Computed values

According to r2SCAN+rVV10, the reaction Se-Se + H2O → Se-OH + H-Se of one molecule with one Se-Se bond in glassy As2Se3 (at one 2.37 Å bond picked as typical, with the attacked Se bonded to 1 Se and 1 As, and the leaving Se to 1 Se and 1 As at an angle of 101° to the bond, at the transition state) (remark: a learned potential made the glass) has a Bader charge of the attacked Se of 0.22 e, a Bader charge of the leaving Se of -0.40 e, a Bader charge of the molecule's O of -1.08 e and a Bader charge of the transferred H of 0.31 e.